Computed values

We ran r2SCAN on S₃Se₂Zn₅ in R3m and found that its enthalpy of formation is -0.92 eV atom⁻¹.

When PbSeTe₄Zn₄ in R3m is calculated with HSE06, the enthalpy of formation is -0.55 eV atom⁻¹.